Calculated properties

When a (110)-oriented surface of CaMgLa₂ [P4/mmm] (film thickness 8.5 Å) is calculated with r²SCAN, the electronic density of states near the Fermi level (within about 0.2 eV) is 0.899 states/eV per atom.
We ran optB86b-vdW on SrCaAu2Sn2 [P-3m1] and found that its electronic density of states near the Fermi level (within about 0.2 eV) is 0.317 states/eV per atom.
When a (100)-oriented surface of Sr₃Al₂Sn₂ [Immm] (film thickness 4.5 Å) is calculated with r²SCAN, the electronic density of states near the Fermi level (within about 0.2 eV) is 1.249 states/eV per atom.
When a (010)-oriented surface of La₆C₂N [C2/m] (film thickness 7.3 Å) is calculated with vdW-DF-C09, the electronic density of states near the Fermi level (within about 0.2 eV) is 0.741 states/eV per atom.
We ran r2SCAN+SOC on Sr₂PtSn₆ [P3̄m1] and found that its electronic density of states near the Fermi level (within about 0.2 eV) is 0.423 states/eV per atom.
We ran r²SCAN on a (101̄0)-oriented surface of IrCo₅ [P6̄2m] (film thickness 15.1 Å) and found that its electronic density of states near the Fermi level (within about 0.2 eV) is 0.766 states/eV per atom, its DOS spin polarization near EF is -65.17 % and its maximum site-projected spin moment is 2.159 μ_B.
When a (112̄0)-oriented surface of Ru₃RhPt₂ [P3m1] (film thickness 8.1 Å) is calculated with HSE, the electronic density of states near the Fermi level (within about 0.2 eV) is 0.947 states/eV per atom.
We ran r²SCAN on the (11-20) surface of Sr2PdZn [R3m] (6.6 Å film) and found that its electronic density of states near the Fermi level (within about 0.2 eV) is 0.598 states/eV per atom.
When the (11-20) surface of Ti2GaC [R3m] (4.6 Å film) is calculated with r²SCAN, the electronic density of states near the Fermi level (within about 0.2 eV) is 0.797 states/eV per atom.
We ran LDA on a (110)-oriented surface of Sc₂IrPt [P4/mmm] (film thickness 6.8 Å) (remark: doubtful) and found that its electronic density of states near the Fermi level (within about 0.2 eV) is 0.618 states/eV per atom.
We ran r²SCAN on a (112̄0)-oriented surface of MgZr₃Rh₄ [R3̄m] (film thickness 6.8 Å) and found that its electronic density of states near the Fermi level (within about 0.2 eV) is 0.657 states/eV per atom.
We ran HSE on a slab cut parallel to the (100) plane of CoSe₂ (approximately 9 Å thick, with Te on the outermost Se sites) and found that its electronic density of states near the Fermi level (within about 0.2 eV) is 0.447 states/eV per atom.
We ran GGA-PBEsol on the (10-10) surface of Sc3RhCu2 [P-3m1] (7.8 Å film) and found that its electronic density of states near the Fermi level (within about 0.2 eV) is 0.853 states/eV per atom.
We ran WC on a slab cut parallel to the (110) plane of Sr₂MgAu (~8 Å thick, indexed on the ordered crystal's axes, outermost Au replaced by Pt) (remark: doubtful) and found that its electronic density of states near the Fermi level (within about 0.2 eV) is 0.699 states/eV per atom.
When the (10-10) surface of Zr3Rh2AuAl3 [P-62m] (18.8 Å film) is calculated with WC, the electronic density of states near the Fermi level (within about 0.2 eV) is 0.569 states/eV per atom.
We ran optB88-vdW on a (001)-oriented surface of Hf₅C₄N [I4/m] (film thickness 9.2 Å) and found that its electronic density of states near the Fermi level (within about 0.2 eV) is 0.152 states/eV per atom.